Computed values

GaN, F at an interstitial site paired with a Si atom occupying a Ga lattice site (Fᵢ–Si_{Ga}), charge 0, Cs symmetry, local vibrational mode: the 4th highest of 10 found about its light atoms, mostly of atoms other than the defect's Si and F by r²SCAN (remark: further local modes may be missing; may lie within the host's longitudinal optical band) → harm. freq. 779 cm⁻¹, ω_harm (defect ²⁸Si → ³⁰Si) 778 cm⁻¹
HF-induced splitting of TaO(OH)₂-OTaO(OH)₂ (Ta₂O₅ model cluster) at its Ta–O bond under aqueous conditions, microsolvated with 1 extra explicit H₂O, c(etchant) = 1 mol L⁻¹, new group adds to the metal first by ωB97M-V/SMD//B3LYP-D4 (remark: this method missed its lab check; the metal has fewer neighbors than in many solids, so may react far more easily than its film; the metal may hold too few waters; ωB97M-V's barriers on metals are below measured ones; forms with a further bridge, which can be much lower, were left out) → largest free energy barrier at 25 °C measured from the reactants or any preceding minimum 58.3 kJ mol⁻¹, per-bond log10 TST rate (rate in s⁻¹) for 1 M etchant at T = 25 °C 2.6
alpha-Ga2O3 (space group R-3c), Rh on Ga's site by G0W0@r2SCAN + r2SCAN relaxation energies (remark: less sure for a partly filled d or f shell; the host's gap may be too narrow; not converged with the cell's size; not checked against measurements) → (1+/0) charge transition level above the VBM 2.05 eV
T-phase (P4mm) BaTiO₃ (001) layer between two grounded Pt (001) contacts, 17 cation planes, BaO-terminated, fcc Pt strained to the film, abrupt single-domain model, Pb in place of all the outermost cations at the top interface, polarized toward the top interface, planes counted from the interface the polarization points away from by r2SCAN+rVV10 (remark: not checked against measurements) → average atoms-in-molecules (AIM) charge per cation in cation layer 7 1.56 e, average atoms-in-molecules (AIM) charge per cation in cation layer 8 2.29 e, average atoms-in-molecules (AIM) charge per cation in cation layer 9 1.56 e, average atoms-in-molecules (AIM) charge per cation in cation layer 10 2.29 e, average atoms-in-molecules (AIM) charge per cation in cation layer 11 1.56 e, average atoms-in-molecules (AIM) charge per cation in cation layer 12 2.29 e
baddeleyite (ZrO₂), O vacancy paired with a Sr atom occupying a Zr lattice site (VO–SrZr), charge +1, spin 1/2, on the O site with 3 Zr at a mean 2.09 Å, about C1 symmetry, nucleus: Zr with 7 O at 2.03 to 2.26 Å, 2.17 Å from the atom with the most spin by HSE (remark: this charge is never the stable one; the isotropic part lacks core polarization) → Zr-91 spin-dipolar hyperfine constant A_dip (A∥ = A_iso + 2A_dip) -2.48 MHz
O vacancy near the interface of ZrO₂ on SiO₂ on Si(001), a-ZrO₂ region, 4.7 Å from interface 3 (second interface of SiO₂ with ZrO₂), 3-fold coordinated to Zr by HSE (remark: one site in one model; one charge is only metastable; the glass itself may hold the carrier; the defect moves or rebonds away from this site; not converged with the cell's size; a lower structure may be missing; this method missed its lab check) → ε(+2/-1) − E_VBM, Si 1.37 eV, CTL (+2/-1) depth below the Si CBM -0.25 eV, thermodynamic charge-state transition energy (+2/-1) measured from the valence band top of amorphous ZrO₂ 4.59 eV, Ec − E(+2/-1), amorphous ZrO₂ 0.47 eV, thermodynamic charge-state transition energy (+2/-1) measured from the valence band top of amorphous SiO₂ 5.22 eV, Ec − E(+2/-1), amorphous SiO₂ 2.25 eV
P grain-boundary diffusion in fcc Ir along the Σ5 (310)[001] symmetric tilt boundary by GGA-PBEsol (remark: the same calculation in r2SCAN missed its lab check) → Em of the P interstitial/interstitialcy along [001] 1.77 eV, Em of the P interstitial/interstitialcy along [13̄0] 1.80 eV
a Si dangling bond (backed by two Si and one O) near the interface of SiO2 on Si(001), 1.2 Å into the Si from interface 1, total charge 0, reaction: Si-H → bare Si + H on a nearby anion by HSE (remark: one path at one site in one model; the products have a lower arrangement; this method missed its lab check) → barrier height for the reverse reaction 0.40 eV, energy of reaction (final minus initial state) 2.68 eV
HfZrO4 (space group Pc), F on O's site next to Ga on Hf's site, polar orthorhombic phase, Hf and Zr in alternate (001) planes, charge +1, spin 1/2, on the O site with 2 Hf and 1 Zr at a mean 2.11 Å, about C1 symmetry, nucleus: Ga with 5 O at 1.89 to 2.05 Å, part of the defect, 2.02 Å from the atom with the most spin by HSE (remark: a lower, rearranged state exists) → ⁶⁹Ga quadrupolar coupling constant CQ -15.9 MHz, asymmetry parameter η 0.75, atomic spin population (Voronoi partitioning) -0.009 electrons, s-orbital spin population in the atom's PAW sphere -0.004 electrons, net p-electron spin within the atom's projector augmented-wave sphere -0.008 electrons
uncharged aqueous species [Te(C₂HO₄)(OH)₃], seesaw, singlet, ligand bound by 1 carboxyl O, protonated at carboxyl O; ligand, in any protonation state: oxalate by ωB97M-V/SMD//B3LYP-D4 with no outer waters → partial charge on Te from IAO population analysis 2.14 e, IAO charge of oxalate -0.72 e, IAO charge per coordinated OH group (avg.) -0.47 e, q_IAO(most positive H) 0.435 e
bare Cu(111), N atom (in a molecule with no bond to the surface; bonded to 3 C) of intact adsorbed NEt3, coverage 1.14 per nm² by r2SCAN on r2SCAN+rVV10 geometries (remark: a charge-transfer final state, so the main line may lie higher) → final-state Bader charge of N, including the core-hole charge -1.17 e, adsorbate Bader electron gain in the core-hole state (overstates charge transfer) 0.44
F-terminated Ge(100)-(2×1) (one F per dimer atom), etch step (*Ge)GeF3 + HCl(g) → *GeH + GeClF3(g) (HCl breaking the last Ge-Ge back bond; once the site has reacted with 2 F2), cell area 1.28 nm² by transition-state theory on HSE06-D3(BJ)//r2SCAN+rVV10 with a ωB97M-V cluster correction (remark: r2SCAN+rVV10 missed its lab check on barriers; other bonds change too) → log10 of the forward rate per vacant site (s⁻¹) from the gas at a reactant partial pressure of 1 Torr and 25 °C -24.2, log10 of the forward rate per vacant site (s⁻¹) from the gas at a reactant partial pressure of 1 Torr and 250 °C -12.8, log10 of the forward rate per vacant site (s⁻¹) from the gas at a reactant partial pressure of 1 Torr and 600 °C -6.6, log10 of the rate constant in s⁻¹ for reaction from the adsorbed state at 25 °C -19.3, log10 of the rate constant in s⁻¹ for reaction from the adsorbed state at 250 °C -5.8, log10 of the rate constant in s⁻¹ for reaction from the adsorbed state at 600 °C 1.4
bare NiAl(110), ordered monolayer of the alcohol C8H18O (R-OH → RO* + ½ H2, R = octyl), 4.33 molecules per nm², 1 per cell by rev-vdW-DF2 → number of gauche defects in the tails 0 per cell, mean molecule–substrate bond count 2 per molecule, mean bonding distance between oxygen in the molecule and aluminum in the surface 1.97 angstrom
β-Si3N4(0001) with 6.0 NH2 and 6.0 NH per nm², band of the twist of NH2 bonded to Hf and Si (mixed with the wag of NH2 bonded to Hf and Si; the higher in wavenumber of 2 such; one mode per cell) at the reacting site before the step N-HfCl(NH2)2* + NH3 → N-Hf(NH2)3* + HCl (earlier: HfCl4 binds at N-H and loses Cl as HCl, then NH3 replaces the grafted group's Cl with NH2, releasing HCl (twice)), 1.5 nm² cell by r2SCAN+rVV10 → weight of the assigned motion in the band 46 %
gaseous AsCl2(NCO), name: dichloro(isocyanato)arsine by G0W0@ωB97X-D3(BJ)//ωB97X-D3(BJ) → vertical ionization energy from occupied level 7 (counted from the HOMO, degenerate levels as one) 13.7 eV, vertical ionization energy from occupied level 8 (counted from the HOMO, degenerate levels as one) 14.7 eV, vertical ionization energy from occupied level 9 (counted from the HOMO, degenerate levels as one) 16.6 eV, vertical ionization energy from occupied level 10 (counted from the HOMO, degenerate levels as one) 16.8 eV, vertical ionization energy from occupied level 11 (counted from the HOMO, degenerate levels as one) 18.2 eV
hydrogen interstitial (H_i) in a-In-Sn-Zn-O with In:Sn:Zn = 3:1:2, q = +1, O–H group with O–Sn = 2.16 Å, O–In = 2.24, 2.48 Å, H···O = 2.03 Å to the next O by r²SCAN (remark: a learned potential made the glass; this method's wavenumbers just missed their lab check) → harmonic O-H stretching frequency 3531 cm⁻¹, O–H bond distance 0.977 angstrom, q_Bader(H) 0.61 e
gas-phase reaction Mo(CO)5 + C6H5OH → MoH(OC6H5)(CO)5, second reactant: a molecular model of a phenolic hydroxyl; surface modeled: an oxidised carbon mask, or a resist by PW6B95-D3(BJ)//ωB97X-D3(BJ) (remark: not checked against measurements; the path may end in a higher isomer of the product) → enthalpy change from reactants to products at 298 K 11.1 kJ mol⁻¹
transition state of the gas-phase oxidative addition NbCp(CO)3 + CH3OH → NbH(CH3O)Cp(CO)3, singlet-state reaction by ωB97X-D3(BJ) → magnitude of the imaginary vibrational frequency 1309 cm⁻¹, r_C–H (extra reactant–reactant bond) 1.60 angstrom, Mayer bond order (MBO) of the additional C–H bond linking the reactants 0.26, sum of Hirshfeld atomic charges Σq over the fragment from reactant 1 0.18 e
amorphous In-Ga-Zn oxide (In:Ga:Zn = 2:3:1), O atom (bonded to 1 In and 2 Ga; 3.23 Å from the defect) at interstitial H (charge +1; as a hydroxyl; nearest metals Ga at 2.3 Å, Ga at 2.6 Å, In at 2.6 Å, In at 3.0 Å and Ga at 3.0 Å) by HSE06 on r2SCAN geometries (remark: such values missed their lab check; a learned potential made the glass) → ¹⁷O NMR quadrupolar coupling parameter C_Q 4.38 MHz
zircon (ZrSiO₄), N atom occupying an O lattice site (NO), total magnetization (μB): 1 for q = +2, 0 for q = +1, metastable minimum for q = +2 by HSE (remark: one charge is never the lowest (negative U); the same atoms are lower as another defect; such values missed their lab check) → FWHM at 0 K of the luminescence from electron capture by a centre of charge +2 0.67 eV
AlN, Si atom occupying an Al lattice site paired with an O atom occupying a N lattice site (SiAl–ON), charge -1, spin 1/2, about Cs symmetry, nucleus: N with 4 Al at 1.88 to 1.90 Å, 3.62 Å from the atom with the most spin, mean of 2 alike by HSE → isotropic ¹⁴N hfcc 17.8 MHz, nitrogen-14 anisotropic hyperfine parameter (A∥ − a)/2 1.23 MHz, quadrupolar coupling constant CQ for nitrogen-14 -0.20 MHz, asymmetry parameter η 0.76, atomic spin population (Voronoi partitioning) 0.033 electrons, s-orbital spin population in the atom's PAW sphere 0.006 electrons
interstitial O near the interface of Si2N2O on Si(001), 0.3 Å into the Si from interface 2, bonded to 2 Si at charge 0, bonded to 2 Si at charge -2 by TASK (remark: one site in one model; its rebonding leaves an atom further out short of a bond; the defect moves or rebonds away from this site; the same calculation in HSE06 missed its lab check) → effective Hubbard correlation energy U of the defect at charge -1 -2.09 eV
monoclinic HfO2(010) between TiN(001) electrodes with 7.5 more O per nm², Hf atom (bonded to 6 O at 2.02 to 2.19 Å; 2.0 Å from the defect's centre; 3.4 Å into the monoclinic HfO2(010) from the electrode's outer plane) at an O vacancy (4.1 Å into the monoclinic HfO2(010) from the electrode's outer plane) in a stack by LAK ΔSCF on r2SCAN geometries (remark: atoms' shifts narrowly missed their lab check; one small model of the interface; includes a wider rearrangement of the stack; atoms move off their sites; the defect has rebonded away from its first site; a lower structure may be missing; the frozen core made Hf's shifts 21% too large in test molecules) → Hf 4f CLS vs. the same atom with the defect absent 0.31 eV
the reaction Ru(acac)2(CO)2(g) + AlCl3(g) + 7/2 H2(g) → RuAl(s) + CH3CCC(CH3)O(g) + CH3CHO(g) + CH3CCH(g) + 2 CO(g) + 3 HCl(g) + 2 H2O(g), acac: acetylacetonate by RPBE//rev-vdW-DF2 (remark: this method missed its lab check, putting depositions too far uphill) → reaction energy from total electronic energies 6.16 eV, reaction Gibbs energy at 200 °C with all gaseous species at partial pressures of 1 bar 2.17 eV, reaction Gibbs energy at 300 °C with all gaseous species at partial pressures of 1 bar 1.35 eV, reaction Gibbs energy at 400 °C with all gaseous species at partial pressures of 1 bar 0.54 eV